DFT results

With r2SCAN+rVV10, we obtain for perovskite CaTiO3 with 4 Hf for Ti in 8 formula units (one quasi-random cell, stress-free) (remark: not checked against measurements) an E − 0.5 E(perovskite CaTiO3) − 0.5 E(perovskite CaHfO3) of 77.7 meV per formula unit.